Simulation summary

GaP (F-43m) with Be on 3.12% of the Ga sites (7.7×10²⁰ cm⁻³), periodic array of neutral dopants, at the undoped r2SCAN lattice, no spin-orbit coupling by TASK on r²SCAN geometries (remark: not checked against measurements) → height of the L valley above the bottom of the conduction band in the pure host 0.232 eV, change from undoped to doped in the band-edge-referenced energy of the L conduction valley -0.002 eV, Γ-valley energy relative to the conduction band minimum in the undoped host 0.797 eV, shift of the Γ-point conduction band valley relative to EC after doping 0.002 eV
ZnTe (F-43m) with Sb on 6.25% of the Te sites (1.1×10²¹ cm⁻³), periodic array of neutral dopants, at the undoped r2SCAN+rVV10 lattice, no spin-orbit coupling by HSE06 on r²SCAN geometries (remark: not checked against measurements) → height of the L valley above the bottom of the conduction band in the pure host 0.398 eV, change from undoped to doped in the band-edge-referenced energy of the L conduction valley -0.031 eV
GaAs:Sn (F-43m, N_Sn = 6.9×10²⁰ cm⁻³, 3.12% of As sites), periodic array of neutral dopants, at the undoped r2SCAN lattice, no spin-orbit coupling by HSE06 on r²SCAN geometries (remark: not checked against measurements) → height of the L valley above the bottom of the conduction band in the pure host 0.411 eV, change from undoped to doped in the band-edge-referenced energy of the L conduction valley -0.017 eV